{"compound": "Al2PAs", "space_group": "R3m", "system": "-0.5% biaxial strain in the (0001) plane", "method": "PET-OMat-S (machine-learned potential)", "strain-induced change in total energy [meV per atom]": 0.553, "average in-plane stress (tensile positive) [GPa]": -0.823}
{"compound": "trigonal Zn3HgS3Se", "space_group": "P3m1", "system": "under uniaxial strain of +3% in the [1-100] direction", "method": "Stillinger-Weber (force field)", "strain-induced change in total energy [meV per atom]": 5.133, "applied uniaxial stress (σ > 0 for tension) [GPa]": 2.571}
{"compound": "zhangpeishanite (BaFCl)", "system": "+0.8% biaxial strain parallel to (001)", "method": "PBE+D3(BJ)", "strain-induced change in total energy [meV per atom]": 0.656, "average in-plane stress (tensile positive) [GPa]": 0.460}
{"compound": "monoclinic PdCo8Fe3", "space_group": "P2/m", "system": "+2% biaxial strain parallel to (010)", "method": "EAM (force field)", "strain-induced change in total energy [meV per atom]": 1.460, "average in-plane stress (tensile positive) [GPa]": 0.709}
{"compound": "orthorhombic Al3GaInP5", "space_group": "Imm2", "system": "-2.4% biaxial strain parallel to (010)", "method": "PET-OMat-S (machine-learned potential)", "strain-induced change in total energy [meV per atom]": 12.57, "average in-plane stress (tensile positive) [GPa]": -3.884}
{"compound": "TiS", "space_group": "P-6m2", "system": "+1% uniaxial strain along [0001]", "method": "PET-OMAD-S (machine-learned potential)", "strain-induced change in total energy [meV per atom]": 1.372, "applied uniaxial stress (σ > 0 for tension) [GPa]": 2.944}
{"compound": "hexagonal MoWS2Se2", "space_group": "P-6m2", "system": "-1.5% biaxial strain parallel to (0001)", "method": "GFN1-xTB (tight binding)", "remark": "doubtful: it relaxed to a cell whose proportions differ from the given one's by over 8%", "strain-induced change in total energy [meV per atom]": 5.134, "average in-plane stress (tensile positive) [GPa]": -3.080}
{"compound": "monoclinic Zn3MgO4", "space_group": "Pm", "system": "under +0.75% shear between [001] and [100]", "method": "GGA-PBEsol", "strain-induced change in total energy [meV per atom]": 0.081, "shear stress component [GPa]": 0.286}
{"compound": "trigonal Co7Rh3", "space_group": "P3m1", "system": "+2% biaxial strain parallel to (0001)", "method": "PET-OMat-S (machine-learned potential)", "strain-induced change in total energy [meV per atom]": 10.48, "average in-plane stress (tensile positive) [GPa]": 6.785}
{"compound": "trigonal Ge5Si", "space_group": "P-3m1", "system": "-3% biaxial strain parallel to (0001)", "method": "r2SCAN meta-GGA", "strain-induced change in total energy [meV per atom]": 27.75, "average in-plane stress (tensile positive) [GPa]": -6.798}
{"compound": "Al4TeSeS2", "space_group": "P3m1", "system": "+1.5% biaxial strain in the (0001) plane, other dimensions held", "method": "r2SCAN+D3(BJ)", "strain-induced change in total energy [meV per atom]": 4.267, "average in-plane stress (tensile positive) [GPa]": 1.835}
{"compound": "CuPt-ordered GaInSb2", "system": "-1.5% biaxial strain parallel to (0001)", "method": "PET-OMat-S (machine-learned potential)", "strain-induced change in total energy [meV per atom]": 4.154, "average in-plane stress (tensile positive) [GPa]": -1.335}